First-principles data

Hf2TiAl (P4/mmm) by r2SCAN => resistivity ρ at 300 K 45.4 μΩ cm
YAuCu (I4mm) by PBEsol => resistivity ρ at 300 K 14.8 μΩ cm